half-Heusler ErNiSb in F-43m, cubic, biaxially strained by -1.5% in the (001) plane | DFT (r2SCAN) | Fermi velocity averaged over the Fermi surface: 1.153 10⁵ m/s | largest local magnetic moment (spin contribution): 2.890 Bohr magnetons